La5AgPb3 (P63/mcm), Ca substituting for La (14-fold site), 1 in 20 by PBEsol -> substitutional energy -0.05 eV
lanthanum copper hafnium nitride LaCuHf₂N₄ (Cmcm), sulfur-on-nitrogen substitution (next to 4 Hf), 1 out of 16 by r2SCAN+SOC (remark: doubtful: it includes the strain energy of another functional's geometry) -> substitutional energy 0.31 eV
La-Sc-Ni compound LaSc₂Ni (P4/mmm), manganese-on-nickel substitution, 1 out of 8 by r2SCAN+rVV10 -> substitutional energy 1.50 eV
platinum monoboride (R3̄m), palladium-on-platinum substitution, 1 out of 14 by r2SCAN+rVV10 -> substitutional energy 0.24 eV
L10 VIr, niobium-on-iridium substitution, 1 out of 16 by vdW-DF3-opt1 -> substitutional energy 1.04 eV
rhodium tin arsenide Rh₄Sn₃As (Pm), platinum-on-rhodium substitution (next to 1 As, 2 Rh and 5 Sn), 1 out of 16 by MS1 (remark: doubtful: it includes the strain energy of another functional's geometry) -> substitutional energy -0.25 eV
Co-Al compound Co₅Al₆ (C2/m), nickel-on-cobalt substitution (14-fold site), 1 out of 15 by SOGGA -> substitutional energy -0.06 eV
Ti2In (I4/mmm), Ag substituting for In, 1 in 9 by r2SCAN -> substitutional energy 0.67 eV
alpha-diarsenic tritelluride (C2/m), cobalt-on-tellurium substitution (site 3 of 3), 1 out of 18 by PET-OMat-S (machine-learned potential) (remark: doubtful: it includes the strain energy of another functional's geometry) -> substitutional energy 1.62 eV
strontium manganese antimonide SrMn₂Sb₂ (P3̄m1), tin-on-antimony substitution, 1 out of 12 by PBEsol -> substitutional energy 0.83 eV
HfRhCuAl (F-43m), Nb substituting for Hf, 1 in 8 by r2SCAN -> substitutional energy 0.88 eV
vanadium nickel gallium carbide V₄NiGaC₂ (P6̄m2), tin-on-gallium substitution, 1 out of 4 by PBEsol -> substitutional energy 0.70 eV
Pb4SnS5 (C2/m), Cl substituting for S (next to 5 Pb and 1 Sn), 1 in 15 by LDA (remark: doubtful: it includes the strain energy of another functional's geometry) -> substitutional energy -0.71 eV
enargite-type Cu₃SbS₄, indium-on-antimony substitution, 1 out of 4 by MACE-MPA-0 (machine-learned potential) -> substitutional energy -1.05 eV
CuIn₃As₂Te₂ (P4̄m2), mercury-on-copper substitution, 1 out of 4 by SevenNet-l3i5 (machine-learned potential) -> substitutional energy 0.19 eV
YGaAl2 (P4/mmm), Si substituting for Al, 1 in 16 by r2SCAN+SOC (remark: doubtful: it includes the strain energy of another functional's geometry) -> substitutional energy 0.38 eV
Rb₂B₂Se₇ (P1̄), aluminum-on-boron substitution, 1 out of 8 by PBEsol -> substitutional energy -1.36 eV
MgMo3S4 (P-1), Ca substituting for Mg, 1 in 4 by PBEsol -> substitutional energy -1.21 eV
Pt-Cu-Al compound Pt₂Cu₃Al₄ (P2/m), palladium-on-copper substitution (next to 5 Al, 2 Cu and 3 Pt), 1 out of 12 by LDA (remark: doubtful: it includes the strain energy of another functional's geometry) -> substitutional energy -1.15 eV
CsCl-type uranium monoantimonide, phosphorus-on-antimony substitution, 1 out of 16 by PET-OMat-S (machine-learned potential) -> substitutional energy -0.58 eV
InGaAl3N5 (Cm), Zn substituting for Al (site 2 of 3), 1 in 9 by PBEsol -> substitutional energy 4.19 eV
Ni2SnSb (Pmmn), Al substituting for Sb, 1 in 8 by r2SCAN -> substitutional energy -0.10 eV
francium zinc fluoride Fr₂ZnF₄ (I4/mmm), chlorine-on-fluorine substitution (next to 1 Zn), 1 out of 20 by r2SCAN+D3(BJ) (remark: doubtful: it includes the strain energy of another functional's geometry) -> substitutional energy 2.13 eV
HfTi5N4 (P-1), O substituting for N (next to 1 Hf and 5 Ti), 1 in 12 by MACE-MPA-0 (machine-learned potential) -> substitutional energy -1.15 eV